## Al(111) with 1/4 ML of substitutional Au in the topmost layer
RPBE results
remark: the added element's arrangement is assumed
work function: 4.00 eV